With a photodiode's simulation (drift-diffusion, with HSE06's gap and AMSET on r²SCAN's bands), we obtain for GeSi$_{11}$C$_{12}$ in #6 (wavelength: 193, thickness: 1000, diameter: 30, bias: 2, gap: HSE06, bands: semilocal) a photodiode bandwidth of 41.49 GHz, a quantum efficiency at 193 nm of 100 %, a bandwidth-efficiency product of 41.49 GHz and a saturation current density of 6294.2 A/cm².
Calculations on KZnAs in P-6m2 (wavelength: 630, thickness: 600, diameter: 10, bias: 0.5, gap: HSE06, bands: semilocal) with a photodiode's simulation (drift-diffusion, with HSE06's gap and AMSET on r²SCAN's bands) yield a photodiode bandwidth of 54.32 GHz, a quantum efficiency at 630 nm of 100 %, a bandwidth-efficiency product of 54.27 GHz and a saturation current density of 4523.8 A/cm².
With a photodiode's simulation (drift-diffusion, with HSE06's gap and AMSET on r²SCAN's bands), we obtain for rock-salt BaO in Fm-3m (wavelength: 248, thickness: 2000, diameter: 80, bias: 5, gap: HSE06, bands: semilocal) a photodiode bandwidth of 1.63 GHz, a quantum efficiency at 248 nm of 100 %, a bandwidth-efficiency product of 1.63 GHz and a saturation current density of 621.0 A/cm².
With a photodiode's simulation (drift-diffusion from r²SCAN and HSE06, with an input set by hand), we obtain for chalcopyrite CuBS$_2$ (wavelength: 355, thickness: 2000, diameter: 80, bias: 5, gap: HSE06, bands: semilocal, shift: 0.26) (remark: with an input set by hand) a photodiode bandwidth of 10.27 GHz, a quantum efficiency at 355 nm of 26 %, a bandwidth-efficiency product of 2.69 GHz and a saturation current density of 1180.8 A/cm².